Simulation summary

When Hf at an Zr site in a-Ru50Zr50 (site-averaged) is calculated with PBEsol on r2SCAN geometries (remark: the same calculation in r2SCAN missed its lab check; a learned potential made the glass; only 1 site gave a value; sites were chosen for an easy hop of the host's atom), the relative activation energy for vacancy hopping vs Zr (barrier difference less binding) is 0.10 eV.